Simulation summary

the reaction RuH2(PF3)4* → RuH2(PF3)3* + PF3* on Al-terminated RuAl(100) precovered with 1.9 CH3CH(CH2)CH3 per nm², 1.61 nm² cell
functional: RPBE//rev-vdW-DF2
remark: the clean surface's value is doubtful; further bonds break past the saddle
energy of the transition state less that on the clean surface, both relative to the gas: 0.72 eV

2H-WS2 (space group P63/mmc), vacancy of W next to interstitial H, 2H polytype, at the measured lattice, charge -2, Cs symmetry, local vibrational mode: the 3rd highest of 3, a bend or wag of H across its bond to S
functional: HSE06
harmonic wavenumber: 699 cm-1

the reaction Rh(Me-amd)(CO)2* → Rh(CO)2* + Me-amd* on Rh(111) precovered with 15.9 Zn per nm², 1.57 nm² cell, Me-amd: N,N'-dimethylacetamidinate
functional: harmonic transition-state theory on rev-vdW-DF2
remark: this method missed its lab check on clean surfaces' barriers; the saddle is mainly another motion than the bond's breaking; may be too fast, as any rise to the separated fragments isn't counted
log10 of the forward rate constant in s⁻¹ (200 °C): 10.5
log10 of the forward rate constant in s⁻¹ (300 °C): 10.9
log10 of the forward rate constant in s⁻¹ (400 °C): 11.1
log10 of the reaction probability per collision from the gas (300 °C): 0.0

amorphous In-Zn oxide (In:Zn = 2:1), O atom (bonded to 2 In and 2 Zn at 1.97 to 2.23 Å), defect-free, quenched sample 6
functional: LAK on r2SCAN geometries
remark: such values missed their lab check; a learned potential made the glass
quadrupole coupling C_Q of ¹⁷O: 1.76 MHz

carbon (space group Fd3̄m, #227), substitutional Rh dopant, charge -1, atom: Rh with 10 C at 1.82 to 2.56 Å, part of the defect
functional: HSE06 ΔSCF on r2SCAN geometries
remark: such values missed their lab check, which had only other elements; the ground state's spin is unsure; one k-point can split like atoms by about 0.3 eV
core-level Rh 3d binding-energy shift (relative to Rh on C's site at charge +1): -3.89 eV

α-alumina, Al-site Ni, charge -1, spin 1, about C3 symmetry, nucleus: Al with 6 O at 1.83 to 2.01 Å, 2.76 Å from the atom with the most spin, mean of 3 alike
functional: PBEsol on HSE06 geometries
quadrupole coupling eQVzz/h of ²⁷Al: 1.57 MHz
net spin on the atom (in its Voronoi cell): -0.001 electrons

aqueous-phase [Au(C₃H₄N₂)₂]+, linear, singlet, ligand bound by 2 ring N, protonated at ring N ×2; ligand, in any protonation state: imidazole
functional: ωB97M-V/SMD//B3LYP-D4 with 12 explicit outer waters
total intrinsic atomic orbital charge on the outer waters: 0.12 e

SiH₄* on Si-terminated IrSi(011) (b < a < c) at a preadsorbed F coverage of 5.7 nm⁻², simulation cell of 1.57 nm² in the surface plane
functional: r2SCAN+rVV10//rev-vdW-DF2
remark: the same calculation in rev-vdW-DF2 missed its lab check on clean surfaces; the surface itself rearranges; an adsorbed state may be short-lived; it may split as it lands; the layer has a lower arrangement that the search missed
adsorption energy (negative if bound): -0.59 eV

a-InGaZnO (In:Ga:Zn = 1:4:1), Ga atom (bonded to 4 O at 1.82 to 1.87 Å), sample 5, generated by quenching, no defect introduced
functional: LAK on r2SCAN geometries
remark: such values missed their lab check; a learned potential made the glass
quadrupole coupling C_Q of ⁷¹Ga: 20.6 MHz

Cl transfer to the surface (SiCl₄* → SiCl₃* + Cl*) on the Si-terminated TaSi₂(101̄2) slab with a preadsorbed F layer of 15.7 atoms nm⁻², simulation cell of 1.53 nm² in the surface plane
functional: rev-vdW-DF2
remark: this method missed its lab check on clean surfaces' barriers; the layer has a lower arrangement that the search missed; the barrier may be far too high, as the path may not begin at the reactant's lowest pose; the surface itself rearranges; counts from the reactant's rearranged layer; the top may be too high, as its layer is in a higher form than the reactant's; the search may have missed a lower arrangement of the layer; may include a further rebuilding of the surface
energy of the transition state relative to the gas-phase reactant: 1.76 eV

SiH3Cl adsorbed on Si-terminated CoSi2(111) precovered with 2.7 Me-amd per nm², 1.49 nm² cell, Me-amd: N,N'-dimethylacetamidinate
functional: rev-vdW-DF2
remark: this method missed its lab check on clean surfaces; the layer has a lower arrangement that the search missed; the clean surface's cell may differ in width
change in adsorption energy from the clean surface (positive if weaker): -0.26 eV

β-Si3N4(0001) with 6.0 NH2 and 6.0 NH per nm², reaction N-H* + Mg(EtCp)2 → N-Mg(EtCp)* + EtCpH (first ligand exchange), 1.50 nm² cell
functional: HSE06-D3(BJ)//r2SCAN+rVV10 with a ωB97M-V cluster correction
remark: r2SCAN+rVV10 missed its lab check on barriers; includes a rearrangement after desorption
overall barrier (largest rise from any state to a later one, desorption included): 1.43 eV

monoclinic hafnium oxide (space group P2₁/c, #14), Hf-site Sn paired with O-site S, charge -1, spin 1/2, on the O site with 3 Hf at a mean 2.08 Å, about C1 symmetry, nucleus: O with 3 Hf at 2.09 to 2.24 Å and 1 Sn at 2.13 Å, 2.13 Å from the atom with the most spin
functional: r2SCAN on HSE06 geometries
remark: this charge is never the stable one; in a test radical the isotropic part was over 25% off the all-electron value
isotropic ¹⁷O hyperfine coupling a: -83.1 MHz
axial ¹⁷O hyperfine coupling b (A∥ = a + 2b): -8.44 MHz

non-crystalline Ga-Zn oxide of metal composition Ga:Zn = 1:2, Ga atom (bonded to 5 O at 1.91 to 1.99 Å), sample 6, generated by quenching, no defect introduced
functional: LAK on r2SCAN geometries
remark: such values missed their lab check; a learned potential made the glass
quadrupole coupling C_Q of ⁷¹Ga: 10.7 MHz

α-cristobalite SiO₂(101) with a single-silanol density of 4.9 nm⁻², band of the Si-O stretch of OH bonded to Si (mixed with the bend of OH bonded to Si; motion of the slab's own bonds; the lower in wavenumber of 2 such; one mode per cell) at the reacting site after the step O-SiMe3* + AlMe3 → O-AlMe2* + SiMe4 (earlier: SiMe3(NMe2) binds at O-H and loses NMe2 as HNMe2), lateral cell size 1.6 nm²
functional: PBEsol
remark: the product may have lower forms
mean length of the stretching bonds: 1.652 Å

w-aluminum nitride, N-site vacancy paired with Al-site Zn, charge +1, spin 1/2, about Cs symmetry, nucleus: Zn with 3 N at 1.95 to 1.97 Å, part of the defect, 3.38 Å from the atom with the most spin
functional: r2SCAN on HSE06 geometries
quadrupole coupling eQVzz/h of ⁶⁷Zn: 60.4 MHz
net spin on the atom (in its Voronoi cell): 0.120 electrons

Pt(111) with one fcc-bound O atom per four top-layer Pt atoms (2×2 periodicity), Si atom (in C3H9Si; bonded to 3 C, and to O of the surface) of reacted SiMe3Cl (split into C3H9Si (on O) and Cl (on Pt)), surface concentration Γ = 0.94 nm⁻²
functional: r2SCAN+rVV10
remark: other products may be lower
shortest bond length Si-C: 1.85 Å
longest bond length Si-C: 1.86 Å
bond length Si-O (to the surface): 1.72 Å
height above the adsorbate-free surface's top heavy atom: 1.9 Å

gas-phase ion-pair formation e⁻ + YCl2(OtBu) → YCl(OtBu)⁺ + Cl⁻ + e⁻
functional: r2SCAN-D4//ωB97X-D3(BJ)
remark: not checked against measurements
thermochemical threshold energy at 0 K: 7.51 eV

the aqueous reaction SiF3(N(CH3)2) + H3PO4 → CH3(NHCH3) + SiF3(OP(O)(OH)2), undissociated molecules at 1 mol/L in pure water, no explicit solvent
functional: LC-ωPBE-D3(BJ)/SMD//B3LYP-D4
remark: checked against only a few measurements
Gibbs energy of reaction at 25 °C: -20.3 kJ/mol

amorphous Ga2O3, Ga atom (bonded to 4 O at 1.81 to 1.85 Å), defect-free, quenched sample 7
functional: LAK on r2SCAN geometries
remark: such values missed their lab check; a learned potential made the glass
quadrupole coupling C_Q of ⁷¹Ga: -9.1 MHz

surface reaction RuOF₄_ads → RuOF₃_ads + F_ads on Ru(0001) with 11.8 × 10¹⁴ cm⁻² of preadsorbed Si, simulation cell of 1.02 nm² in the surface plane
functional: rev-vdW-DF2
remark: this method missed its lab check on clean surfaces' barriers; the surface itself rearranges; an adsorbed state may be short-lived; it may split as it lands; the layer has a lower arrangement that the search missed; further bonds break past the saddle
activation barrier from the adsorbed reactant: 0.06 eV

unmodified iridium (111), ordered monolayer of the carboxylic acid C3H6O2 (R-COOH → RCOO* + ½ H2, R = ethyl), coverage 5.24 molecules nm⁻², 1 per surface cell
functional: BEEF-vdW on rev-vdW-DF2 geometries
remark: this kind of calculation missed its lab check; such changes were mostly too negative
change in work function on coating: -2.11 eV

titanium disilicide (space group Cmcm, #63), interstitial Ni
functional: optB86b-vdW on r2SCAN geometries
remark: not checked against measurements
solution energy (against bulk Ni): 0.03 eV

H transfer to the surface (SiH₄* → SiH₃* + H*) on the Si-terminated NbSi₂(101̄2) slab with a preadsorbed Nb layer of 16.9 atoms nm⁻², simulation cell of 1.53 nm² in the surface plane
functional: optB88-vdW//rev-vdW-DF2
remark: the same calculation in rev-vdW-DF2 missed its lab check on clean surfaces' barriers; the surface itself rearranges; the layer rearranges into a lower form than its reference; an adsorbed state may be short-lived; it may split as it lands; counts from the reactant's rearranged layer; the layer is metastable
activation barrier from the adsorbed reactant: 0.01 eV

single Rh interstitial in H-free a-SiOC containing 9% C, q = 0, mean over supercells
functional: DD-PBE0 on r2SCAN geometries
remark: not checked against measurements; the glass is a bond-switching model
barrier to migrate 10 Å from its lowest site: 1.94 eV

titanium diboride (space group P6/mmm, #191), K diffusion by exchange with a vacancy, substitutional on the Ti site, paired with V_Ti
functional: optB86b-vdW on r2SCAN geometries
remark: not checked against measurements; may not be converged with the cell's size
solute-vacancy binding energy (positive if they attract): -0.18 eV

the reaction Ta(CH3O)(NH2)* → Ta(CH3O)(NH)* + H* on N-terminated ε-TaN(10-11)
functional: r2SCAN+rVV10//rev-vdW-DF2
remark: the same calculation in rev-vdW-DF2 missed its lab check; the barrier may be too low, as DFT didn't follow the whole path
activation barrier from the adsorbed reactant: 0.92 eV

non-crystalline In-Ga oxide of metal composition In:Ga = 1:5, O atom (neighbours Ga at 1.88 Å (which has 4 O), Ga at 1.89 Å (4 O), Ga at 1.98 Å (4 O); 2.21 Å from the defect) at an O vacancy (charge +2; the missing O was bonded to 1 In and 2 Ga; nearest metals Ga at 2.1 Å, Ga at 2.4 Å, In at 2.5 Å, Ga at 3.6 Å and Ga at 3.6 Å), broadened by 1 eV, energy scale aligned to the experimental peak of ZnO
functional: LAK with a full core hole on r2SCAN geometries
remark: such values missed their lab check; a learned potential made the glass; includes a lasting rearrangement of the glass
onset of the O K-edge absorption (where the cross-section reaches 0.25 Mb): 532.40 eV
centroid of the O K-edge absorption (over 528 to 548 eV): 538.15 eV
peak energy of the O K-edge absorption (1st of 2 peaks): 533.6 eV
peak energy of the O K-edge absorption (2nd of 2 peaks): 538.3 eV

zirconium silicate (space group I4₁/amd, #141), O-site vacancy paired with Si-site Al, charge 0, spin 1/2, about Cs symmetry, nucleus: Si with 4 O at 1.63 to 1.65 Å, 5.51 Å from the atom with the most spin
functional: r2SCAN on HSE06 geometries
remark: the isotropic part lacks core polarization
isotropic ²⁹Si hyperfine coupling a: -16.7 MHz
axial ²⁹Si hyperfine coupling b (A∥ = a + 2b): -0.64 MHz

Si-O bond-breaking step in wet etching of low-k SiCOH (modeled by the Si(CH₃)(OH)₂-OSiH₃ cluster) by aqueous OH⁻, 1 M etchant, 2 more waters treated explicitly, associative channel
functional: ωB97M-V/C-PCM//B3LYP-D4
remark: this method missed its lab check; the change with temperature is unreliable
log10 of the Eyring rate per bond in s⁻¹ (80 °C, 1 mol/L of etchant): 5.6

amorphous In-Ga-Zn oxide (In:Ga:Zn = 1:2:1), O atom (bonded to 1 In, 1 Ga and 2 Zn; to 1 Ga and 2 Zn without the defect; 3.66 Å from the defect) at interstitial H (charge -1; as a hydroxyl; nearest metals Zn at 2.5 Å, Zn at 2.5 Å, Ga at 2.6 Å, Ga at 2.6 Å and Ga at 2.9 Å)
functional: HSE06 on r2SCAN geometries
remark: such values missed their lab check; a learned potential made the glass; metals trap two of the electrons, and in HSE06 such forms are almost never as stable as charge +1; includes a lasting rearrangement of the glass; the sign means little, as η is near 1
quadrupole coupling C_Q of ¹⁷O: 2.96 MHz

NiCp(NO) adsorbed on Ni-terminated δ-Ni2Si(100) (axes b < a < c) precovered with 5.7 CH3 per nm², 1.05 nm² cell
functional: optB88-vdW//rev-vdW-DF2
remark: the same calculation in rev-vdW-DF2 missed its lab check on clean surfaces; the layer rearranges into a higher form than its reference, and a lower one may exist; an adsorbate's ring lies on the surface, and has nearly left its metal; it binds differently on the clean surface
change in adsorption energy from the clean surface (positive if weaker): 1.14 eV